Calculated properties

Nb5IrRh4(110) (space group No. 123), 4.0 Å film; HSE06; WF 4.2 eV
LaPtSb (space group No. 186), neutral La interstitial, 24-atom cell; PBEsol; DOS within ~0.4 eV of E_F 0.467 states/eV per atom
BeZnTe2 (space group I-42d), (110) surface, 10.3 Å film; TM; ionization potential (IP) 5.3 eV
MgHgZn2Te4 (space group No. 121); PET-OMat-S+D3(BJ) (machine-learned potential); heat of formation -0.4 eV/atom
Y3Cu4Si2 (space group No. 12); r2SCAN; DOS within ~0.4 eV of E_F 0.431 states/eV per atom
Fe2Pt5Ge (space group No. 55); r2SCAN; DOS within ~0.4 eV of E_F 0.730 states/eV per atom; maximum local spin moment 3.353 Bohr magnetons
Pd2Ni, (001)-oriented film, about 12 Å thick ({110} on the underlying cubic axes); PBEsol; calculated VBM–CBM gap 0.0 eV
ordered Sb2Se1.5Te1.5(010) (space group No. 71), 12.1 Å film; HSE06; WF 4.3 eV
NiBi2 (space group Pa-3), (001) surface, 9.7 Å film; r2SCAN; surface energy per unit area 0.4 J m⁻²
Sr3GeO (space group No. 74), As at the Ge position, 1 in 8; r2SCAN+D3(BJ); substitutional energy -0.8 eV
Pd5Ni3 (space group P4/mmm); PBEsol; lattice parameter along the a axis 2.694 Å; length of lattice vector c 14.46 Å
TiMo2NbTe8 (space group No. 25); r2SCAN+rVV10; volume per atom 26 Å3/atom
D024 ZrPt3 (space group P63/mmc), (0001) surface, 16.2 Å film; SG4; DOS within ~0.2 eV of E_F 0.426 states/eV per atom
SiC (space group No. 44), neutral Si on the C site (site 3 of 3), 30-atom cell; r2SCAN; DOS within ~0.4 eV of E_F 0.127 states/eV per atom
Mg2Zn3S2Te3(11-20) (space group No. 160), 8.4 Å film; PBEsol; ionization potential (IP) 5.6 eV
Hf3PdNi2Al3(10-10) (space group No. 189), 6.0 Å film; PET-OMat-S (machine-learned potential); surface energy per unit area 2.0 J m⁻²
US2O9 (space group No. 2), N at the O position (site 2 of 9), 2.78% N; HSE06 (remark: doubtful); calculated widest DOS gap near the Fermi level E_F 2.845 eV
Ca3RhIn3Ge2 (space group P-62m), (10-10) surface, 6.3 Å film; r2SCAN+D3(BJ); surface energy per unit area 1.2 J m⁻²
Pb4Hf3TiO12 (space group No. 6); PBEsol; G_VRH 58.12 GPa; E_Hill 152.5 GPa; Poisson's ratio (Hill) 0.312
Tl2Cr2PbO8 (space group No. 166), neutral O vacancy defect (site 1 of 2), 26-atom cell; PBEsol; total magnetization of the cell 2 Bohr magnetons; maximum local spin moment 1.398 Bohr magnetons
Mo2V2S5Se3 (space group No. 6); PBEsol; DOS within ~0.4 eV of E_F 0.543 states/eV per atom
TiSn4Se10 (space group No. 12), atomically thin sheet, 2 layers; rVV10; WF 5.9 eV
Sr2CuZn2Sb3 (space group No. 194), Hg at the Cu position, 1 in 6; r2SCAN; substitutional energy 0.7 eV
VPd7(100) (space group No. 139), 7.7 Å film; r2SCAN; DOS within ~0.2 eV of E_F 0.794 states/eV per atom
CsI4(001) (space group No. 14), 15.3 Å film; r2SCAN; ionization potential (IP) 5.7 eV
Sr3ZnIn (space group Cmcm), (010) surface, 10.8 Å film; HSE06; WF 2.5 eV
RhGaSe3, Zn substituting for Ga in a sheet, 1 in 4; HSE12s; calculated gap between the highest occupied and lowest unoccupied levels 0.000 eV
CsHO(110) (space group No. 62), 9.2 Å film; HISS; calculated VBM–CBM gap 4.8 eV
TaRh2 (space group No. 12); HISS; calculated VBM–CBM gap 0.0 eV
YSc4 (space group I4/mmm), neutral Y vacancy, 25-atom cell, Y-rich; vdW-DF3-opt1 (remark: doubtful: it includes the strain energy of another functional's geometry); formation enthalpy 1.8 eV
Ga6AlP5As2 (space group No. 8), neutral P vacancy defect (site 5 of 5), 42-atom cell, from the pure elements; PBEsol+D3(BJ) (remark: doubtful: it includes the strain energy of another functional's geometry); formation enthalpy 3.9 eV
HfTaNb2S8 (space group C2/m), sheet, 2 layers; rVV10; WF 5.7 eV